Computed values

methylated amorphous SiO2 (a model of SiOCH), with 2.8 Si-CH3 and 1.4 OH per nm², reaction O-H* + SiH2(NEt2)2 → O-SiH(NEt2)2* + H2 (SiH2(NEt2)2 = bis(diethylamino)silane), 1.45 nm² cell / optB88-vdW//r²SCAN+rVV10 (remark: r2SCAN+rVV10 missed its lab check on barriers; one patch of a glass that a learned potential made; the slab may have a lower form) / barrier height measured from the adsorbed state 1.58 eV / energy of the transition state with respect to the separated reactants 0.28 eV
H/Si(001)-(2×1), reaction H* + H* → H2(g) (recombinative desorption) with one atom from each of two neighbouring top atoms that aren't dimerised (SiH-H and GeH-H), 2.36 nm² surface cell / RPBE//r²SCAN+rVV10 (remark: r2SCAN+rVV10 missed its lab check on barriers; a lower path may exist) / activation energy 2.22 eV / reverse barrier height with respect to the products in their adsorbed state 2.42 eV
otherwise H-covered 4H-SiC(0001) with bilayer steps, reaction SiH3CH3(g) → SiH2CH3* + H* (dissociative adsorption; SiH2CH3 goes to the C atom and H to the Si atom) at an atom of a step's edge and a top atom bonded to it (bare C and bare Si), 2.62 nm² cell / rev-vdW-DF2//r²SCAN+rVV10 (remark: r2SCAN+rVV10 missed its lab check on barriers) / ΔE‡ (from the adsorbed state) 0.27 eV / E<sub>TS</sub> − E(separated reactants) -0.33 eV / reverse barrier 2.15 eV
Cl-covered Ru(0001) (4.0 Cl atoms per nm² on the terrace), etch step *RuOCl2 + *Cl → RuOCl3(g) (the Ru is an adatom, and takes Cl from the terrace), 1.01 nm² surface cell / rev-vdW-DF2//r²SCAN+rVV10 (remark: not checked against measurements; the saddle may be that of another motion) / activation energy 0.54 eV / energy barrier of the back reaction from the adsorbed products 0.13 eV
monoclinic HfO<sub>2</sub>(001) after amination, with 3.8 bridging NH<sub>2</sub> and 3.8 bridging OH per nm², etch step *Hf + *OH + HBr(g) → *Hf-Br + H2O(g) (HBr turning OH into H2O), 1.06 nm² surface cell / rev-vdW-DF2//r²SCAN+rVV10 (remark: not checked against measurements; a lower path may exist; the surface is metastable, as it has a lower form) / barrier height measured from the adsorbed state 0.11 eV / E<sub>TS</sub> − E<sub>separated</sub> reactants -0.17 eV
amorphous Ta2O5 with 4.7 OH per nm², reaction C4H12NSi* + H2O → C4H13NOSi + H* at a full inhibitor layer of bis(dimethylamino)dimethylsilane (bound by SiMe2(NMe2)2 + H* → SiC4H12N* + C2H7N; 3.1 per nm²), 1.27 nm² cell / rev-vdW-DF2//r²SCAN+rVV10 (remark: r2SCAN+rVV10 missed its lab check on layers' densities and losses; a higher saddle may lie on the way; one patch of a glass that a learned potential made; the slab has a lower form) / barrier height measured from the adsorbed state 1.52 eV / energy of the transition state with respect to the separated reactants 0.94 eV
H-terminated Si<sub>0.75</sub>Ge<sub>0.25</sub>(001)-(2×1) apart from the reaction site, pseudomorphically strained to Si (−1.0%), reaction Si2H6(g) → SiH3* + SiH3* (dissociative adsorption) at the two atoms of one dimer (bare Si and bare Si), 2.36 nm² surface cell / RPBE//r²SCAN+rVV10 (remark: r2SCAN+rVV10 missed its lab check on barriers; one random arrangement of the alloy) / ΔE‡ (from the adsorbed state) 0.55 eV / E<sub>TS</sub> − E(separated reactants) 0.71 eV / reverse barrier 2.56 eV / effective energy barrier (largest climb from any state to any later state on the path) 0.71 eV
bare Mo(110), reaction MoO2Cl2 → MoO2Cl* + Cl* at a full inhibitor layer of methanethiol (bound by MeSH → CH3S* + ½ H2; 7.8 per nm²), 1.54 nm² cell / rev-vdW-DF2//r²SCAN+rVV10 (remark: not checked against measurements; an inhibitor lifts off the surface, over an unknown barrier; an unconfirmed saddle; includes a rearrangement of the surface; the adsorbed precursor is ionized, so this holds only at about one per cell; the inhibitors move aside, over an unknown barrier) / barrier height measured from the adsorbed state 0.90 eV
unpassivated clean GaN(10-10) surface, reaction In (adatom) + Ga (top layer) → In (top layer) + Ga (adatom) (an adatom's exchange into the top layer), 1.32 nm² surface cell / HSE06-D3(BJ)//r²SCAN+rVV10 (remark: not checked against measurements) / activation energy 2.15 eV / reverse barrier 1.28 eV
Cu2O(100) with 5.6 bridging OH per nm² (a model of copper's native oxide), reaction O-H* + Ru(PhEt)(Et-chd) → O-Ru(Et-chd)(PhEt·H)* (Ru(PhEt)(Et-chd) = (1-ethyl-1,4-cyclohexadiene)(ethylbenzene)ruthenium), 1.43 nm² cell / HSE06-D3(BJ)//r²SCAN+rVV10 (remark: r2SCAN+rVV10 missed its lab check on barriers; a lower path may exist; crowded by its periodic images) / barrier height measured from the adsorbed state 1.99 eV
otherwise adsorbate-free Ge(001)-(2×1), reaction GeH3* → GeH2* + H* (decomposition of an adsorbed fragment; the group's H moves to a surface Ge atom that is bonded to its site, and its Ge atom bonds to a surface Ge atom that is bonded to its site) at neighbouring atoms of two dimers in one row (Ge-GeH3 and Ge-H), 2.56 nm² surface cell / rev-vdW-DF2//r²SCAN+rVV10 (remark: r2SCAN+rVV10 missed its lab check on barriers; a state with two lone dangling bonds may have a lower, spin-polarized form) / activation energy 0.47 eV / reverse barrier 0.26 eV
clean (100) surface of TiN, reaction Hf(NMe2)4 → C8H23HfN4* + H* (by C-H scission, with the H going to the surface's N; Hf(NMe2)4 = tetrakis(dimethylamido)hafnium), 1.16 nm² supercell / rev-vdW-DF2//r²SCAN+rVV10 (remark: r2SCAN+rVV10 missed its lab check on barriers; crowded by its periodic images) / barrier height measured from the adsorbed state 1.32 eV / energy of the transition state with respect to the separated reactants -1.20 eV
pristine W(110), reaction SiMe2(nBu)(NMe2) → SiMe2(nBu)* + NMe2* (SiMe2(nBu)(NMe2) = butyl(dimethylamino)dimethylsilane), 1.13 nm² supercell / optB88-vdW//r²SCAN+rVV10 (remark: r2SCAN+rVV10 missed its lab check on barriers; a lower path may exist; crowded by its periodic images) / barrier height measured from the adsorbed state 0.83 eV / energy of the transition state with respect to the separated reactants -0.66 eV
amorphous SiOCN containing 11 atomic percent hydrogen (modeled as Si<sub>40</sub>O<sub>40</sub>N<sub>18</sub>C<sub>10</sub>H<sub>14</sub>), reaction Si-N + NH3 → Si-NH2 + H-N of one molecule with one Si-N bond, 3 typical bonds, averaged / r²SCAN+rVV10 (remark: barely checked against measurements; the glass is a bond-switching model; probably about 0.2 eV too low, to judge by coupled cluster on molecules; at some sites the attacked bond doesn't fully break; at some sites a higher saddle may lie on the way; at some sites it includes the molecule's move from another atom, where it may react more easily) / E<sub>TS</sub> − E(lowest state of the molecule beside the bond) 2.64 eV
a-Si<sub>2</sub>N<sub>2</sub>O with NH<sub>2</sub>, OH and NH surface densities of 1.7, 3.4 and 3.4 nm⁻², reaction O-H* + HfCl4 → O-HfCl3* + HCl, 1.18 nm² supercell / HSE06-D3(BJ)//r²SCAN+rVV10 (remark: r2SCAN+rVV10 missed its lab check on barriers; includes a surface proton's move; its edge-sharing tetrahedra may be unusually reactive; one patch of a glass that a learned potential made; the saddle may be that of another motion; the slab has a lower form) / barrier height measured from the adsorbed state 1.00 eV
hydroxylated monoclinic ZrO2(-111), with 4.5 bridging OH per nm², reaction O-Hf(NMe2)3* + H2O → O-Hf(NMe2)2(OH)* + HNMe2 (co-reactant's ligand exchange; following O-H* + Hf(NMe2)4 → O-Hf(NMe2)3* + HNMe2; the grafted Hf is bonded to two O of the surface), 1.33 nm² cell / ωB97M-V//r²SCAN+rVV10 (remark: r2SCAN+rVV10 missed its lab check on barriers; the barrier may be largely the molecule's release from another site) / ΔE‡ (from the adsorbed state) 1.39 eV / E<sub>TS</sub> − E(separated reactants) 0.13 eV / reverse barrier height with respect to the products in their adsorbed state 1.14 eV
β-Si<sub>3</sub>N<sub>4</sub>(10-10) with surface group densities of 4.5 nm⁻² for NH<sub>2</sub> and 4.5 nm⁻² for NH, etch step (*N)3Si(NH2) + HF(g) → (*N)3SiF + NH3(g) (HF replacing NH2, with a neighbouring group of the surface as the proton's relay), 1.32 nm² surface cell / HSE06-D3(BJ)//r²SCAN+rVV10 with a CCSD(T) cluster correction (remark: r2SCAN+rVV10 missed its lab check on barriers; a higher saddle may lie on the way; the saddle covers only part of the step) / barrier height ΔE‡ above the adsorbed pre-reaction complex 0.68 eV / energy of the transition state with respect to the infinitely separated reactants -0.01 eV / energy barrier for the back reaction from the adsorbed product complex 1.41 eV
amorphous HfF4, ligand transfer F* + Hhfac → hfac* + HF, which hands hfac to a top Hf atom (originally bonded to 6 F), 1.39 nm² cell / ωB97M-V//r²SCAN+rVV10 (remark: r2SCAN+rVV10 missed its lab check on barriers; a lower path may exist; one site of one small amorphous model; the saddle may be that of another motion) / barrier height measured from the adsorbed state 1.42 eV / E<sub>TS</sub> − E<sub>separated</sub> reactants -0.05 eV / energy barrier of the back reaction from the adsorbed products 0.02 eV
clean Ge(001) 2×1, reaction Si2H6(g) → Si2H5* + H* (dissociative adsorption; Si2H5 goes to the Sn atom and H to the Ge atom) at neighbouring atoms of two dimers in one row (bare Ge and bare Sn), 2.56 nm² surface cell / r²SCAN+rVV10 (remark: this method missed its lab check on barriers) / ΔE‡ (from the adsorbed state) 0.63 eV / E<sub>TS</sub> − E(separated reactants) 0.10 eV / reverse barrier 1.22 eV / effective energy barrier (largest climb from any state to any later state on the path) 0.63 eV
H/Si(001)-(2×1), reaction SiH4(g) + H* → SiH3* + H2(g) (exchange with a surface group; the two bonds swap partners) at a surface Ge atom next to Si, 2.36 nm² surface cell / r²SCAN+rVV10 (remark: not checked against measurements) / ΔE‡ (from the adsorbed state) 2.35 eV / E<sub>TS</sub> − E(separated reactants) 2.16 eV / reverse barrier height with respect to the products in their adsorbed state 2.48 eV / overall activation energy, largest rise from any state to a later one, with desorption included 2.35 eV
amorphous SiBCN containing 8 atomic percent hydrogen (modeled as Si<sub>28</sub>B<sub>24</sub>N<sub>54</sub>C<sub>8</sub>H<sub>10</sub>), reaction Si-N + H2 → Si-H + H-N of one molecule with one Si-N bond, for the bond with the lowest-energy transition state found / rev-vdW-DF2 on r²SCAN+rVV10 geometries (remark: barely checked against measurements; the glass is a bond-switching model; this glass's gap and easiest reactions may be those of defects; probably about 0.2 eV too low, to judge by coupled cluster on molecules; the molecule may have easier ways to react) / E<sub>TS</sub> − E(lowest state of the molecule beside the bond) 1.10 eV
amorphous TiO<sub>2</sub> with 4.1 OH/nm², reaction MoF6 → MoF5* + F*, 1.46 nm² supercell / ωB97M-V//r²SCAN+rVV10 (remark: r2SCAN+rVV10 missed its lab check on barriers; a lower path may exist; one patch of a glass that a learned potential made) / barrier height measured from the adsorbed state 0.56 eV / energy of the transition state with respect to the separated reactants -0.42 eV
amorphous Al2O3 with 7.2 OH per nm², etch step HBr(g) → Br (held as an anion, near the surface but with no covalent bond to it) + H (on 1 OH) (HBr splitting its H-Br bond, starting over Al and O), 1.11 nm² cell / r²SCAN+rVV10 (remark: not checked against measurements; no saddle was found; one patch of a glass that a learned potential made; the barrier from the intact adsorbed state is unknown; the surface is metastable, as it has a lower form) / activation energy from the initial state 0.00 eV
amorphous InGaZnO4 with 6.9 OH per nm², reaction O-SnMe3* + H2O → O-SnMe2(OH)* + CH4 (co-reactant's ligand exchange; following O-H* + SnMe4 → O-SnMe3* + CH4; the grafted Sn is bonded to one O of the surface), 1.16 nm² cell / rev-vdW-DF2//r²SCAN+rVV10 (remark: r2SCAN+rVV10 missed its lab check on barriers; a lower path may exist; one patch of a glass that a learned potential made) / ΔE‡ (from the adsorbed state) 1.39 eV / E<sub>TS</sub> − E(separated reactants) 0.74 eV / reverse barrier height with respect to the products in their adsorbed state 1.73 eV / overall activation energy, largest rise from any state to a later one, with desorption included 1.39 eV